Crystal & Space group & Case & Method & Result \\
\hline
ordered ReMoS$_{2.5}$Se$_{1.5}$ & Pm & - & PBE+D3(BJ) & energy of formation -0.59 eV per atom \\
(100)-oriented AlCu surface & C2/m & 4.3-Å-thick slab & PET-OMat-S (machine-learned potential) & surface energy 0.83 J/m² \\